crystal, symmetry, functional, result
Co10Ge3O16, #166, r²SCAN+U, cobalt phonon band centre 212 1/cm; germanium phonon band centre 292 1/cm; oxygen phonon band centre 448 1/cm
Ga3LaCaS7, #4, r2SCAN meta-GGA, calcium phonon band centre 135 1/cm; lanthanum phonon band centre 97 1/cm; gallium phonon band centre 189 1/cm; sulfur phonon band centre 241 1/cm
RuTiBiO6, #149, r2SCAN meta-GGA, bismuth phonon band centre 81 1/cm; titanium phonon band centre 267 1/cm; ruthenium phonon band centre 250 1/cm; oxygen phonon band centre 413 1/cm
MoMg3N3, #63, r2SCAN meta-GGA, magnesium phonon band centre 288 1/cm; molybdenum phonon band centre 208 1/cm; nitrogen phonon band centre 491 1/cm
SrSb, P-62m, r²SCAN+rVV10, "⟨ωph⟩ 101 1/cm; TD derived from the average phonon frequency 194 K; widest phononic band gap 8 1/cm; zero-point vibrational energy 18.8 meV per atom; constant-volume specific heat (Cv, 298 K) 0.233 kJ/(kg K)"
Cu(AsF6)2 (copper(II) hexafluoroarsenate), #2, r²SCAN+rVV10, copper phonon band centre 203 1/cm; arsenic phonon band centre 343 1/cm; fluorine phonon band centre 359 1/cm
CdCON2H4Cl2, #2, r²SCAN+rVV10, cadmium phonon band centre 104 1/cm; carbon phonon band centre 1002 1/cm; oxygen phonon band centre 487 1/cm; nitrogen phonon band centre 644 1/cm; hydrogen phonon band centre 1698 1/cm; chlorine phonon band centre 164 1/cm
CaBa2Se3, #164, r²SCAN+rVV10, barium phonon band centre 91 1/cm; calcium phonon band centre 155 1/cm; selenium phonon band centre 115 1/cm
MnZnF6, #163, r²SCAN+U, zinc phonon band centre 183 1/cm; manganese phonon band centre 385 1/cm; fluorine phonon band centre 329 1/cm
Ti(SO3)2, P21/c, r²SCAN+U, titanium phonon band centre 302 1/cm; sulfur phonon band centre 491 1/cm; oxygen phonon band centre 448 1/cm
GaNiTa, #216, r2SCAN meta-GGA, tantalum phonon band centre 143 1/cm; nickel phonon band centre 249 1/cm; gallium phonon band centre 196 1/cm
TaLi6KO6, #166, r2SCAN meta-GGA, potassium phonon band centre 126 1/cm; lithium phonon band centre 472 1/cm; tantalum phonon band centre 170 1/cm; oxygen phonon band centre 425 1/cm
Rb2SrP2O6, C2/m, r2SCAN meta-GGA, rubidium phonon band centre 82 1/cm; strontium phonon band centre 148 1/cm; phosphorus phonon band centre 600 1/cm; oxygen phonon band centre 447 1/cm
Pt2BaP3, #14, r2SCAN meta-GGA, barium phonon band centre 69 1/cm; platinum phonon band centre 118 1/cm; phosphorus phonon band centre 338 1/cm
Ag2MnB2O6, #148, r²SCAN+U, silver phonon band centre 91 1/cm; manganese phonon band centre 335 1/cm; boron phonon band centre 859 1/cm; oxygen phonon band centre 494 1/cm
Ni2BiYO6, #146, r²SCAN+U, yttrium phonon band centre 179 1/cm; bismuth phonon band centre 156 1/cm; nickel phonon band centre 220 1/cm; oxygen phonon band centre 417 1/cm